According to r2SCAN meta-GGA, a CsAuS(100) slab (Cmcm) (10.4 Å thick film) has a calculated band gap of 2.18 eV.
According to SOGGA, a Pd₂Ni(110) slab (Immm) (10.8 Å thick film) has a magnetic moment of 0.53 μB per atom.
At the rVV10 level, a nanosheet of InSiTe₃ (C2/m) (1-layer-thick film) shows a calculated smallest direct gap of 0.784 eV.
At the DFT (PBEsol) level, substitutional Te on the Ag site (Te_Ag) in Ag₂HgSnSe₄ (Pmn2₁) (1 of 8 replaced) (remark: doubtful: the moment doesn't fit the electron count, so bands are partly filled on this k-mesh) shows a net spin moment of the cell of 0.750 μB and a largest spin moment on one atom of 0.219 μB.
At the rMS-RPBEl level, HfIrAl₂ (Cmcm) (remark: doubtful: it includes the strain energy of another functional's geometry) shows a formation energy of -0.77 eV per atom.
At the r2SCAN meta-GGA level, a MgCuP(112̄0) slab (P6₃mc) (11.8 Å thick film) shows a mean distance to the nearest neighbour of 2.381 Å, a distance between the film's outermost nuclei of 11.10 Å and a shortest distance between two atoms of 2.203 Å.
At the DFT (PBEsol) level, neutral antisite Pd on the Au sublattice (Pd_Au) in Pt₃Pd₄Au (C2/m) (32-atom supercell, elemental reference states) shows a formation energy of 0.01 eV.
According to DFT (PBEsol), the (001) surface of IrBiP (P21/c) (11.7 Å film) has a surface energy of 1.24 J/m².